{"formula": "amorphous InGaZnO₄", "case": "O atom (bonded to 1 In and 3 Zn; 2.98 Å from the defect) at an O vacancy (charge +2; the missing O was bonded to 1 Ga and 2 Zn; nearest metals Zn at 2.0 Å, Zn at 2.0 Å, Ga at 2.6 Å, Ga at 2.9 Å and In at 3.7 Å)", "xc": "LAK on r²SCAN geometries", "remark": "such values missed their lab check; a learned potential made the glass; includes a lasting rearrangement of the glass", "¹⁷O NMR quadrupolar coupling parameter C_Q [MHz]": -2.95}
{"formula": "amorphous In-Ga-Zn oxide (In:Ga:Zn = 2:2:1)", "case": "O atom (bonded to 1 In and 2 Ga at 1.81 to 2.18 Å), defect-free, quenched sample 1", "xc": "DFT-r2SCAN", "remark": "such values missed their lab check; a learned potential made the glass", "¹⁷O NMR quadrupolar coupling parameter C_Q [MHz]": 6.10, "EFG asymmetry parameter η": 0.15}